DFT results

| Compound | Space group | System | Theory | Remark | A_iso(¹¹⁵In) [MHz] | b(¹¹⁵In) (A∥ = a + 2b) [MHz] |
|---|---|---|---|---|---|---|
| bixbyite In2O3 | Ia-3 | nearest-neighbor Si(In)–Mo(In) pair, charge +2, spin 1, on the In site with 6 O at a mean 2.19 Å and the In site with 6 O at a mean 2.19 Å, about C1 symmetry, nucleus: In with 6 O at 2.12 to 2.33 Å, 3.4 Å from the atom with the most spin | PBEsol on HSE06 geometries | rough, as it's sensitive to the k-mesh; the isotropic part lacks core polarization | 11.9 | 0.57 |
| ZB InP | - | nearest-neighbor H(i)–Va(In) pair, charge -1, spin 1/2, about Cs symmetry, nucleus: In with 4 P at 2.53 to 2.59 Å, 6.41 Å from the atom with the most spin, mean of 2 alike | r²SCAN on HSE06 geometries | the isotropic part lacks core polarization; in a test radical the isotropic part was over 25% off the all-electron value | 34.2 | 4.28 |
| hexagonal GaN | - | nearest-neighbor F(i)–In(Ga) pair, charge 0, spin 1/2, about C1 symmetry, nucleus: In with 4 N at 2.12 to 2.14 Å, part of the defect, 3.44 Å from the atom with the most spin | r²SCAN on HSE06 geometries | this charge is never the stable one; the isotropic part lacks core polarization | -0.71 | 0.32 |